When the etch reaction InF3(s) + CH3CN(g) → InF3(CH3CN)(g) of InF₃(s) in R-3c is calculated with RPBE//r2SCAN+rVV10 (remark: only r2SCAN+rVV10 has a lab check's verdict), the overall reaction energy per atom removed is 1.11 eV. When the reaction Fe* + 3 F* + 3 Hacac(g) → Fe vacancy + Fe(acac)3(g) + 3 HF(g) at a top Fe atom (originally bonded to 5 F) on fivefold site of FeF₃(01-12) (surface unit cell of 1.33 nm²) is calculated with ωB97M-V//r2SCAN+rVV10 (remark: r2SCAN+rVV10 missed its lab check on which materials etch; another spin state is close in energy), the overall reaction energy per atom removed is 3.48 eV. When the etch reaction ZnF2(s) + NMe3(g) → ZnF2(NMe3)(g) of bulk ZnF2 in P42/mnm is calculated with r2SCAN+rVV10, the overall reaction energy per atom removed is 1.70 eV. When the reaction In* + 3 F* + 2 iPrOH(g) → In vacancy + InF(OiPr)2(g) + 2 HF(g) at a top In atom (originally bonded to 3 O and 3 F) on fluorinated bixbyite In₂O₃(111) with 3.4 F/nm² (surface unit cell of 1.78 nm²) is calculated with RPBE//r2SCAN+rVV10 (remark: r2SCAN+rVV10 missed its lab check on which materials etch), the overall reaction energy per atom removed is 4.55 eV. We ran HSE06-D3(BJ)//r2SCAN+rVV10 on the reaction Zr* + 4 F* + 2 HNMe2(g) → Zr vacancy + ZrF2(NMe2)2(g) + 2 HF(g) at a top Zr atom (originally bonded to 6 F) on (-111) surface of β-ZrF₄ (surface unit cell of 1.80 nm²) (remark: r2SCAN+rVV10 missed its lab check on which materials etch) and found that its overall reaction energy per atom removed is 4.60 eV. We ran ωB97M-V//r2SCAN+rVV10 on the etch reaction ScF3(s) + 3 Hdmae(g) → Sc(dmae)3(g) + 3 HF(g) (dmae = 2-dimethylaminoethoxide) of bulk ScF3 in Pm-3m (remark: only r2SCAN+rVV10 has a lab check's verdict) and found that its overall reaction energy per atom removed is 3.60 eV. When the etch reaction ZnCl2(s) + 2 PEt3(g) → ZnCl2(PEt3)2(g) of bulk ZnCl2 in Pna21 is calculated with r2SCAN+rVV10, the overall reaction energy per atom removed is -0.87 eV. When the etch reaction CuCl2(s) + Htfac(g) → CuCl(tfac)(g) + HCl(g) (tfac = trifluoroacetylacetonate) of bulk CuCl2 in C2/m is calculated with r2SCAN+rVV10, the overall reaction energy per atom removed is 1.62 eV. We ran ωB97M-V//r2SCAN+rVV10 on the reaction Hf* + 4 F* + 4 HNMe2(g) → Hf vacancy + Hf(NMe2)4(g) + 4 HF(g) at a top Hf atom (originally bonded to 6 F) on amorphous HfOF2 (1.39 nm² cell) (remark: r2SCAN+rVV10 missed its lab check on which materials etch; one site of one small amorphous model) and found that its overall reaction energy per atom removed is 7.78 eV. When the etch reaction 1/2 Cu2O(s) + CF3COOH(g) → Cu(CF3COO)(g) + 0.5 H2O(g) of Cu₂O(s) in Pn-3m is calculated with HSE06-D3(BJ)//r2SCAN+rVV10 (remark: only r2SCAN+rVV10 has a lab check's verdict), the overall reaction energy per atom removed is 2.22 eV. We ran rev-vdW-DF2//r2SCAN+rVV10 on the reaction Ga* + 3 F* + 2 C2H6(g) → GaF(C2H5)2(g) + 2 HF(g) at the added Ga atom (originally bonded to 6 F) on GaF₃(01-12) with one added GaF₃ unit (surface unit cell of 2.01 nm²) (remark: r2SCAN+rVV10 missed its lab check on which materials etch) and found that its overall reaction energy per atom removed is 3.74 eV. When the reaction Mg* + 2 Cl* + Htfac(g) → Mg vacancy + MgCl(tfac)(g) + HCl(g) (tfac = trifluoroacetylacetonate) at a top Mg atom (originally bonded to 5 Cl) on MgCl₂(10-14) (surface unit cell of 1.56 nm²) is calculated with HSE06-D3(BJ)//r2SCAN+rVV10 (remark: r2SCAN+rVV10 missed its lab check on which materials etch), the overall reaction energy per atom removed is 2.85 eV.